r2SCAN gives a (110) slab of tetragonal ordered Sc₀.₅In₀.₅N (P4/mmm) (film thickness 4.6 Å) a mean distance to the closest neighbouring atom of 2.201 angstrom, a slab thickness between the outermost nuclei of 2.383 angstrom and a min. internuclear distance of 2.112 angstrom.
LDA gives a (110) slab of cubic NiSiAs (F-43m) (film thickness 9.9 Å) a mean distance to the closest neighbouring atom of 2.332 angstrom, a slab thickness between the outermost nuclei of 7.877 angstrom and a min. internuclear distance of 2.225 angstrom.